{"compound": "Ti6NiAl2", "space_group": "P-62m, #189", "method": "r2SCAN", "L*": 78, "a* coordinate in CIELAB color space": 1, "yellowness (b*)": 2, "CIE 1976 a,b chroma": 2}
{"compound": "Pd4CuSb", "space_group": "C2/m, #12", "method": "r2SCAN", "L*": 81, "a* coordinate in CIELAB color space": 1, "yellowness (b*)": 5, "CIE 1976 a,b chroma": 5}
{"compound": "Mg14ZrSn", "space_group": "Amm2, #38", "method": "r2SCAN", "L*": 90, "a* coordinate in CIELAB color space": 1, "yellowness (b*)": 0.00, "CIE 1976 a,b chroma": 1}
{"compound": "Sc6OsTe2", "space_group": "P-62m, #189", "method": "r2SCAN", "L*": 71, "a* coordinate in CIELAB color space": 12, "yellowness (b*)": 2, "CIE 1976 a,b chroma": 12}